Task: estimate the r²SCAN+rVV10 shifted to the HSE06 gap result for Rb3Bi3SnS8 (space group R-3m).
Answer: refractive index in the long-wavelength limit 2.57, ε_inf 6.60, index of refraction at 589 nm 2.80, optical birefringence (λ → ∞) 0.252, birefringence at 589 nm 0.360 and optical absorption edge at 1 μm⁻¹ (direct transitions only) 2.53 eV